First-principles data

Formula & Space group & Case & observed & Method & Remark & Result \\
\hline
triiron silicide & #225 & double counting: fixed, kelvin: 600 & Fe3Si (Fm-3m): band gap 0 eV (metallic, no gap) & PBEsol+DMFT at 600 K with a fixed double counting, paramagnetic & - & DMFT gap in the paramagnetic phase 0.0 eV; maximum single-axis long-lived local moment of the paramagnetic phase from DMFT 2.40 μ_B; maximum instantaneous local moment along a single axis (DMFT) 2.62 μ_B \\
silver hexafluorotantalate & #148 & - & - & HSE06 & - & theoretical direct band gap 5.46 eV \\
MgTi$_{4}$N$_{5}$ & #71 & - & - & r2SCAN & - & G 201 GPa; E-modulus 482 GPa \\
V$_{3}$MoO$_{6}$ & #146 & - & - & r²SCAN+U+rVV10 & - & bulk elastic modulus 220 GPa \\
Hf4TcZn3 & P4/mmm & (104) surface & - & r2SCAN & - & surface energy per unit area 2.10 J/m^2 \\
Li$_{6}$CuGa$_{2}$ & #166 & (01$\bar{1}$2) surface plane & - & r2SCAN & - & surface energy per unit area 0.68 J/m^2 \\
orthorhombic chromium(III) vanadate & #63 & - & - & the RPA on the spins' coupling (on r²SCAN+U's orbitals) & - & E$_{AFM}$ − E$_{FM}$ (RPA) -10 meV per magnetic atom \\
Ba3Ir4Ga4 & I-43m & - & - & r2SCAN & - & E$_{form}$ -0.55 eV atom⁻¹ \\
Zn$_{3}$MnS$_{4}$ & #156 & - & - & HSE06 & - & magnetic moment 0.00 μ_B/atom \\
CdAl4As4S & R3m & - & - & r²SCAN+rVV10 & - & G 37 GPa; E-modulus 96 GPa \\
Cu$_{2}$GaBS$_{4}$ & #82 & - & - & r2SCAN & - & G 50 GPa; E-modulus 129 GPa \\
Ba$_{2}$V$_{3}$O$_{9}$ & #4 & - & - & r2SCAN & - & E$_{form}$ -2.96 eV atom⁻¹ \\
FeAs2O6 & P-31m & - & - & the RPA on the spins' coupling (on r²SCAN+U's orbitals) & too small to rank the orders & E$_{AFM}$ − E$_{FM}$ (RPA) -3 meV per magnetic atom \\
GeI$_{2}$Cl$_{2}$ & #15 & - & - & HSE06 & - & theoretical VBM–CBM gap 3.47 eV \\
Bi2Ta3S6 & P63/mcm & - & - & r2SCAN & - & theoretical VBM–CBM gap 0.00 eV \\
L10 CrPt & #123 & (201) surface plane & - & r2SCAN & - & work function Φ 4.53 eV \\
Sc$_{4}$Mn$_{4}$Si$_{7}$ & #139 & - & density 4.44 g/cm³ (Zr4Co4Ge7 type, X-ray density, X-ray diffraction) & r2SCAN & - & theoretical density 4.41 g/cm³; ΔE vs. competing phases 16 meV/atom; cohesive energy per atom 4.73 eV atom⁻¹; total DOS at the Fermi energy 0.36 per eV per atom \\
AlWO$_{4}$ & #12 & - & - & r²SCAN+U & - & E$_{form}$ -2.67 eV atom⁻¹ \\
Sr$_{2}$Ca$_{2}$P$_{2}$O & #139 & - & - & HSE06 & - & theoretical direct band gap 1.88 eV \\
MgPt$_{2}$Si$_{2}$ & #11 & (100) surface plane & - & r2SCAN & - & work function Φ 3.34 eV \\
Gd$_{2}$Be$_{2}$GeO$_{7}$ & #113 & - & - & r2SCAN & - & G 86 GPa; E-modulus 219 GPa \\
CuGe$_{2}$As$_{3}$ & #9 & - & - & r2SCAN & - & magnetic moment 0.00 μ_B/atom \\
Ni5Si & Cmmm & - & - & r²SCAN+rVV10 & - & G 102 GPa; E-modulus 268 GPa \\
SbSe & #164 & (0001) surface plane & - & r²SCAN+rVV10 & - & work function Φ 4.87 eV \\